transition-state theory on optB88-vdW//r²SCAN+rVV10 run on amorphous HfO₂ film surface with an areal OH density of 6.7/nm², reaction MoO2Cl2 → MoO2Cl* + Cl* at a full inhibitor layer of acetylacetone (enol) (bound by Hacac + OH* → C5H7O2* + H2O; 3.3 per nm²), less one molecule per cell,, cell footprint 1.19 nm², gas pressure set to 10 Pa (remark: not checked against measurements; from a constrained structure, not a true saddle; one patch of a glass that a learned potential made; the product can fall back, so it assumes a further step that takes 1 s; the top may be a constrained point on the way into the layer; with estimated vibrations) finished: log10 of net reaction events per site per second at 250 °C, disregarding competing reactions = -3.0, log10 of net reaction events per site per second at 400 °C, disregarding competing reactions = -5.3, log10 of net reaction events per site per second at 550 °C, disregarding competing reactions = -6.9
transition-state theory on HSE06-D3(BJ)//r²SCAN+rVV10 run on amorphous Al2O3 with 7.2 OH per nm², reaction [C4H12NSi]* + Ru(tmm)(CO)3 → [C4H12NSi]Ru(tmm)(CO)2* + CO (Ru(tmm)(CO)3 = tricarbonyl(trimethylenemethane)ruthenium) at a full inhibitor layer of bis(dimethylamino)dimethylsilane (bound by SiMe2(NMe2)2 + H* → SiC4H12N* + C2H7N; 1.8 per nm²), 1.11 nm² cell, gas at 10 Pa (remark: not checked against measurements; an unconfirmed saddle; one patch of a glass that a learned potential made; the slab has a lower form; with estimated vibrations) finished: log10 of net reaction events per site per second at 150 °C, disregarding competing reactions = -20.4, log10 of net reaction events per site per second at 250 °C, disregarding competing reactions = -16.8, log10 of net reaction events per site per second at 350 °C, disregarding competing reactions = -14.4
transition-state theory on optB88-vdW//r²SCAN+rVV10 run on clean TiN(100), reaction [C4H9S]* + Ru(PhEt)(Et-chd) → [C4H9S]Ru(PhEt)* + Et-chd (Ru(PhEt)(Et-chd) = (1-ethyl-1,4-cyclohexadiene)(ethylbenzene)ruthenium) at a full inhibitor layer of butanethiol (bound by BuSH → C4H9S* + ½ H2; 5.6 per nm²), less one molecule per cell,, cell footprint 1.78 nm², gas pressure set to 10 Pa (remark: not checked against measurements; from a constrained structure, not a true saddle; its electronic state is in doubt; the final products' energy is unknown; the reference layer relaxed to a lower form; with estimated vibrations) finished: log10 of net reaction events per site per second at 150 °C, disregarding competing reactions = -44.2, log10 of net reaction events per site per second at 250 °C, disregarding competing reactions = -36.0, log10 of net reaction events per site per second at 350 °C, disregarding competing reactions = -30.4
transition-state theory on rev-vdW-DF2//r²SCAN+rVV10 run on clean (111) facet of Cu, reaction Hf(NEtMe)4 → Hf(NEtMe)3* + NEtMe* (Hf(NEtMe)4 = tetrakis(ethylmethylamido)hafnium) at a full inhibitor layer of butylphosphonic acid (bound by BuPO3H2 → PC4H10O3* + ½ H2; 5.4 per nm²), cell footprint 1.48 nm², gas pressure set to 10 Pa (remark: not checked against measurements; a surface atom is drawn up, over an unknown barrier; from a constrained structure, not a true saddle; its electronic state is in doubt; the final products' energy is unknown; with estimated vibrations) finished: log10 of net reaction events per site per second at 150 °C, disregarding competing reactions = -43.7, log10 of net reaction events per site per second at 250 °C, disregarding competing reactions = -36.4, log10 of net reaction events per site per second at 350 °C, disregarding competing reactions = -31.5
transition-state theory on HSE06-D3(BJ)//r²SCAN+rVV10 run on dehydrated surface of amorphous SiO₂ bearing strained, exposed Si centers and 1.4 free OH groups per square nanometer, reaction B2H6 → B2H5* + H* (in which further bonds part too, opening one of the surface's Si-O bonds), cell footprint 1.45 nm², gas pressure set to 10 Pa (remark: r2SCAN+rVV10 missed its lab check on sticking probabilities; one patch of a glass that a learned potential made; other bonds change too; the product can fall back, so it assumes a further step that takes 1 s; the slab has a lower form) finished: log10 of net reaction events per site per second at 150 °C, disregarding competing reactions = -1.3, log10 of net reaction events per site per second at 250 °C, disregarding competing reactions = -0.9, log10 of net reaction events per site per second at 350 °C, disregarding competing reactions = -0.6, log10 of net reaction events per site per second at 450 °C, disregarding competing reactions = -1.5
transition-state theory on optB88-vdW//r²SCAN+rVV10 run on bare Pnma-NiSi(010) (b < a, c), reaction HfCl4 → HfCl3* + Cl* at a full inhibitor layer of (dimethylamino)trimethylsilane (bound by SiMe3(NMe2) → SiC5H14N* + ½ H2; 0.9 per nm²), cell footprint 1.13 nm², gas pressure set to 10 Pa (remark: not checked against measurements; the product can fall back, so it assumes a further step that takes 1 s; the slab has a lower form; with estimated vibrations) finished: log10 of net reaction events per site per second at 150 °C, disregarding competing reactions = 0.1, log10 of net reaction events per site per second at 250 °C, disregarding competing reactions = -0.2, log10 of net reaction events per site per second at 350 °C, disregarding competing reactions = -2.1
transition-state theory on optB88-vdW//r²SCAN+rVV10 run on bare Mo(110), reaction Mo(NtBu)2(NMe2)2 → Mo(NtBu)(NMe2)2* + NtBu* (Mo(NtBu)2(NMe2)2 = bis(tert-butylimido)bis(dimethylamido)molybdenum) at a full inhibitor layer of 3-hexyne (bound by hexyne → C6H9* + ½ H2; 3.3 per nm²), less one molecule per cell,, 1.54 nm² cell, gas at 10 Pa (remark: not checked against measurements; a higher saddle may lie on the way; from a constrained structure, not a true saddle; the inhibitors move aside, over an unknown barrier; the product can fall back, so it assumes a further step that takes 1 s; with estimated vibrations) finished: log10 of net reaction events per site per second at 150 °C, disregarding competing reactions = -33.4, log10 of net reaction events per site per second at 250 °C, disregarding competing reactions = -28.3, log10 of net reaction events per site per second at 350 °C, disregarding competing reactions = -24.9
transition-state theory on ωB97M-V//r²SCAN+rVV10 run on amorphous Si3N4 with 4.3 NH2 and 4.3 NH per nm², reaction [C7H5O2]* + Ru(EtCp)2 → EtCp* + [C7H5O2]Ru(EtCp) (Ru(EtCp)2 = bis(ethylcyclopentadienyl)ruthenium) at a full inhibitor layer of benzoic acid (bound by PhCOOH + NH2* → C7H5O2* + NH3; 4.3 per nm²), less one molecule per cell,, 1.16 nm² cell, gas at 10 Pa (remark: not checked against measurements; from a constrained structure, not a true saddle; its edge-sharing tetrahedra may be unusually reactive; one patch of a glass that a learned potential made; the final products' energy is unknown; the slab has a lower form; with estimated vibrations) finished: log10 of net reaction events per site per second at 150 °C, disregarding competing reactions = -74.6, log10 of net reaction events per site per second at 250 °C, disregarding competing reactions = -60.6, log10 of net reaction events per site per second at 350 °C, disregarding competing reactions = -51.1
transition-state theory on rev-vdW-DF2//r²SCAN+rVV10 run on clean (0001) facet of Ru, reaction Ru(chd)(CO)3 → C9H7O3Ru* + H* (by C-H scission; Ru(chd)(CO)3 = tricarbonyl(1,3-cyclohexadiene)ruthenium) at a full inhibitor layer of ethanol (bound by EtOH → C2H5O* + ½ H2; 5.7 per nm²), less one molecule per cell,, cell footprint 1.57 nm², gas pressure set to 10 Pa (remark: not checked against measurements; an unconfirmed saddle; assumes that the H is carried off; the inhibitors move aside, over an unknown barrier; with estimated vibrations) finished: log10 of net reaction events per site per second at 150 °C, disregarding competing reactions = -9.7, log10 of net reaction events per site per second at 250 °C, disregarding competing reactions = -8.6, log10 of net reaction events per site per second at 350 °C, disregarding competing reactions = -7.9
transition-state theory on r²SCAN+rVV10 run on amorphous TiO₂ film surface with an areal OH density of 4.1/nm², reaction O-H* + HfCl4 → O-HfCl3* + HCl at a full inhibitor layer of (dimethylamino)trimethylsilane (bound by SiMe3(NMe2) + H* → SiC3H9* + C2H7N; 3.4 per nm²), less one molecule per cell,, cell footprint 1.46 nm², gas pressure set to 10 Pa (remark: not checked against measurements; one patch of a glass that a learned potential made; with estimated vibrations) finished: log10 of net reaction events per site per second at 150 °C, disregarding competing reactions = 2.0, log10 of net reaction events per site per second at 250 °C, disregarding competing reactions = 3.8, log10 of net reaction events per site per second at 350 °C, disregarding competing reactions = 4.0
transition-state theory on r²SCAN+rVV10 run on hydroxylated monoclinic ZrO2(-111), with 4.5 bridging OH per nm², carrying the product of O-H* + Ru(tmm)(CO)3 → O-Ru(CO)3(tmm·H)*, reaction Ru(CO)3(tmm·H)* + H2 → RuH(CO)3* + tmm·H2, 1.33 nm² cell, gas at 10 Pa (remark: not checked against measurements; with estimated vibrations) finished: log10 of net reaction events per site per second at 150 °C, disregarding competing reactions = -10.3, log10 of net reaction events per site per second at 250 °C, disregarding competing reactions = -7.9, log10 of net reaction events per site per second at 350 °C, disregarding competing reactions = -6.2, log10 of net reaction events per site per second at 450 °C, disregarding competing reactions = -5.0
transition-state theory on rev-vdW-DF2//r²SCAN+rVV10 run on model native oxide of Mo: a-MoO₃, 4.1 OH nm⁻², reaction MoO2Br2 → MoO2Br* + Br*, cell footprint 1.46 nm², gas pressure set to 10 Pa (remark: this method missed its lab check on sticking probabilities; from a constrained structure, not a true saddle; one patch of a glass that a learned potential made; the product can fall back, so it assumes a further step that takes 1 s; with estimated vibrations) finished: log10 of net reaction events per site per second at 150 °C, disregarding competing reactions = -8.9, log10 of net reaction events per site per second at 250 °C, disregarding competing reactions = -9.9, log10 of net reaction events per site per second at 350 °C, disregarding competing reactions = -10.6, log10 of net reaction events per site per second at 450 °C, disregarding competing reactions = -11.0
transition-state theory on r²SCAN+rVV10 run on clean (110) facet of W, reaction BuCCH → C6H9* + H* (by C-H scission; BuCCH = 1-hexyne), cell footprint 1.13 nm², gas pressure set to 10 Pa (remark: this method missed its lab check on sticking probabilities; assumes that the H is carried off) finished: log10 of net reaction events per site per second at 150 °C, disregarding competing reactions = 0.7, log10 of net reaction events per site per second at 250 °C, disregarding competing reactions = 3.1, log10 of net reaction events per site per second at 350 °C, disregarding competing reactions = 4.2, log10 of net reaction events per site per second at 450 °C, disregarding competing reactions = 4.3
transition-state theory on HSE06-D3(BJ)//r²SCAN+rVV10 run on amorphous Ta₂O₅ film surface with an areal OH density of 4.7/nm², reaction O-H* + Hf(OtBu)4 → O-Hf(OtBu)3* + tBuOH (Hf(OtBu)4 = tetrakis(tert-butoxo)hafnium), cell footprint 1.27 nm², gas pressure set to 10 Pa (remark: r2SCAN+rVV10 missed its lab check on sticking probabilities; a higher saddle may lie on the way; a lower path may exist; crowded by its periodic images; one patch of a glass that a learned potential made; the slab has a lower form) finished: log10 of net reaction events per site per second at 150 °C, disregarding competing reactions = 4.1, log10 of net reaction events per site per second at 250 °C, disregarding competing reactions = 4.0, log10 of net reaction events per site per second at 350 °C, disregarding competing reactions = 4.0, log10 of net reaction events per site per second at 450 °C, disregarding competing reactions = 4.0